Simulation summary

crystal  system  method  remark  energy of the heaped or upright form less the flat-lying form [eV]
cluster of 2 Rh atoms on the bare monoclinic WO3(001) surface  unreacted with the surface  r2SCAN+rVV10  this method missed its lab check; an atom lies within the surface  0.49
5-atom bismuth nucleus on the clean GaAs(110) surface  unreacted with the surface  r2SCAN+rVV10  this method missed its lab check; the flat form isn't level  -0.07
cluster of 5 zinc atoms on a bare (10-10)-oriented wurtzite ZnO substrate  unreacted with the surface  rev-vdW-DF2  the same calculation in r2SCAN+rVV10 missed its lab check  0.05
5-atom Ti cluster on the Pt(111) surface  unreacted with the surface  r2SCAN+rVV10  this method missed its lab check; a larger cell may hold a lower, longer shape; the program warned about an electronic state  1.87
Mg_6/H:Si(100)-(2×1), each dimer atom singly H-capped  unreacted with the surface  HSE06+D3(BJ)//r2SCAN+rVV10  the same calculation in r2SCAN+rVV10 missed its lab check; a lower flat form between the capping groups may have been missed; a larger cell may hold a lower, longer shape; rests on an intact structure that is metastable against reacting with the surface  -0.53
cluster of 4 nickel atoms on hydroxylated monoclinic HfO2(-111) with 2.3 terminal OH per nm² and 2.3 bridging OH per nm²  unreacted with the surface  rev-vdW-DF2  the same calculation in r2SCAN+rVV10 missed its lab check  -0.71
a 3-atom Re cluster on monolayer WS2  unreacted with the surface  DFT-PBEsol  the same calculation in r2SCAN+rVV10 missed its lab check; rests on an intact structure that is metastable against reacting with the surface  -1.66
a 6-atom Bi cluster on bare InP(110)  unreacted with the surface  DFT-PBEsol  the same calculation in r2SCAN+rVV10 missed its lab check; the flat form isn't level  -0.32
Nb_5 cluster on hydroxylated α-Al2O3(0001) with 15.3 bridging OH groups per nm²  unreacted with the surface  r2SCAN+rVV10  this method missed its lab check; may include a change of the surface itself; rests on an intact structure that is metastable against reacting with the surface  -2.20
Nb_5/ML-MoTe2 (ML = monolayer)  unreacted with the surface  DFT-PBEsol  the same calculation in r2SCAN+rVV10 missed its lab check; the flat form isn't level  -1.50
Re_4/1T-HfS2 (monolayer)  unreacted with the surface  r2SCAN+rVV10  this method missed its lab check; rests on an intact structure that is metastable against reacting with the surface; the flat form isn't level  -0.02
a 4-atom Zn cluster on graphene  unreacted with the surface  DFT-PBEsol  the same calculation in r2SCAN+rVV10 missed its lab check  -0.68